Simulation summary

Compound & Symmetry & Case & Theory & Remark & Result \\
\hline
clean amorphous HfO2 surface & - & ligand transfer O* + Htfac → O-H* + tfac* (tfac = trifluoroacetylacetonate), which hands tfac to a top Hf atom (originally bonded to 5 O), periodic surface cell, 1.19 nm² in area & rev-vdW-DF2//r2SCAN+rVV10 & not checked against measurements; one patch of a glass that a learned potential made & adsorption energy before reaction (negative if bound) -1.47 eV; ΔE_rxn (separated reactants → product) -2.75 eV \\
clean HfN(100) surface after uptake of 7.4 F atoms/nm² & - & removal of one surface atom as HfF4(g), periodic surface cell, 0.81 nm² in area & r2SCAN+rVV10 & not checked against measurements; an upper bound; r2SCAN+rVV10's magnetism here may be an artefact & ΔE_removal at the most favorable site found, with any ligands drawn from the surface 4.96 eV \\
a 6-atom Pd cluster on Ag(111) & - & unreacted with the surface & r2SCAN+rVV10 & this method missed its lab check; rests on an intact structure that is metastable against reacting with the surface & energy of the heaped or upright form relative to the flat-lying form 0.72 eV \\
slab of Si0.5Ge0.5(100)-(2×1) with one H at each end of every surface dimer & - & recoil ejection of SiH from the surface, kick 50° from the outward normal at a random open azimuth to the group SiH as a whole, which has 3 Si-Ge bonds to the surface and whose Si lies 1.47 Å below the highest atom, 1.22 nm² cell at 0 K & r2SCAN molecular dynamics & not checked against measurements; it passes close to another atom & threshold kick energy for the Si to escape as SiH2 8.40 eV \\
anatase (TiO2) & - & chromium replacing titanium, charge +2, spin 1, about Cs symmetry, nucleus: O with 1 Cr at 2.01 Å and 2 Ti at 2.13 to 2.24 Å, 2.01 Å from the atom with the most spin & HSE & a lower, rearranged state exists; the ground state is unsure & ¹⁷O A-tensor eigenvalue of smallest magnitude 38.1 MHz; principal component of A(¹⁷O) with the second-largest magnitude 38.7 MHz; ¹⁷O HFC principal value Aii (greatest in magnitude) -157 MHz; core-polarisation term of the isotropic ¹⁷O HFCC 55.9 MHz \\
gas-phase WH(O)F3 + AlH3 ligand-exchange product complex before dissociation into WH2(O)F2 and AlH2F & - & calculated as a singlet & ωB97X-V & - & d(W–F) for the bond broken by the reaction 3.88 Å; Mayer bond index of the W-F bond that the reaction cleaves 0.00; d(Al–H) for the bond broken by the reaction 3.63 Å; Mayer bond index of the Al-H bond that the reaction cleaves 0.00; W–H distance (bond formed in the reaction) 1.68 Å; MBO(W–H) for the bond formed during the reaction 0.91 \\
the reaction SiH2Cl2* → SiHCl2* + H* on Si-terminated tetragonal WSi2(112) precovered with 14.5 Si per nm² & - & 1.24 nm² cell & harmonic transition-state theory on rev-vdW-DF2 & this method missed its lab check on clean surfaces' barriers; the surface itself rearranges; the layer rearranges into a lower form than its reference; an adsorbed state may be short-lived; the search may have missed a lower arrangement of the layer & 200 °C forward rate constant, log10(k/s⁻¹) 8.7; 300 °C forward rate constant, log10(k/s⁻¹) 9.2; 400 °C forward rate constant, log10(k/s⁻¹) 9.6 \\
4H-SiC & P63mc & B on C's site next to Ge on Si's site, 4H polytype, charge 0, spin 1/2, on the hexagonal site of Si and the quasi-cubic site of C, about C1 symmetry, nucleus: Ge with 3 C at 1.94 to 1.99 Å and 1 B at 2.01 Å, part of the defect, 2.01 Å from the atom with the most spin & HSE & - & nuclear quadrupole coupling constant CQ of ⁷³Ge -22.4 MHz; asymmetry parameter of the electric-field-gradient (EFG) tensor 0.62; atomic spin population (Voronoi partitioning) 0.068 electrons; atomic s spin population ρs (PAW sphere) 0.002 electrons; spin-up minus spin-down p occupation in the atom's PAW sphere 0.061 electrons; atomic d spin population ρd (PAW sphere) 0.009 electrons \\
a-Al2O3 on a-InGa3Zn2O8 & - & O vacancy (charge +2; 1.9 Å into the amorphous Al2O3 from the interface; nearest its centre are O at 2.0 Å, Al at 2.2 Å and Al at 2.3 Å) in a stack & PBEsol on HSE06 geometries & atoms' shifts narrowly missed their lab check; one small model of the interface & defect-induced initial-state ΔEB(Ga 2p) for one atom at a distance of 3.0 Å from the defect center 0.84 eV; defect-induced initial-state ΔEB(O 1s) for one atom at a distance of 3.0 Å from the defect center 0.68 eV; defect-induced initial-state ΔEB(Al 2p) for one atom at a distance of 3.0 Å from the defect center 0.65 eV; defect-induced initial-state ΔEB(Ga 2p) for one atom at a distance of 3.3 Å from the defect center 0.63 eV; defect-induced initial-state ΔEB(O 1s) for one atom at a distance of 3.4 Å from the defect center 0.66 eV \\
amorphous phase of In-Ga-Zn-O with 5:1:3 cation stoichiometry & - & O atom (bonded to 1 In, 1 Ga and 2 Zn; 2.60 Å from the defect) at an O vacancy holding two H (charge 0; as two H on metals; the missing O was bonded to 2 In and 2 Zn; nearest metals In at 2.1 Å, Zn at 2.3 Å, In at 2.4 Å, Zn at 2.6 Å and Zn at 3.7 Å) & HSE06 on r2SCAN geometries & such values missed their lab check; a learned potential made the glass & C_Q(¹⁷O) -1.60 MHz \\
the reaction Rh(CH2CHCHCH2)(Cp)* + H* → Rh(CH2CHCHCH2)* + CpH* on Rh(100) & - & - & r2SCAN+rVV10//rev-vdW-DF2 & the same calculation in rev-vdW-DF2 missed its lab check; an adsorbate's ring lies on the surface, and has nearly left its metal; the saddle is only one stage's, and another may be higher; DFT didn't follow the whole path & activation energy relative to the separately adsorbed reactants 1.07 eV \\
β-Ga2O3 & - & oxygen divacancy (Vac_O–Vac_O), charge +1, spin 1/2, on the O site with 3 Ga at a mean 1.91 Å and the O site with 3 Ga at a mean 1.87 Å, about C1 symmetry, nucleus: Ga with 5 O at 1.90 to 2.03 Å, 3.42 Å from the atom with the most spin & r2SCAN on HSE06 geometries & this charge is never the stable one & ⁶⁹Ga quadrupole coupling constant 25.1 MHz; atomic spin population (Voronoi partitioning) 0.033 electrons \\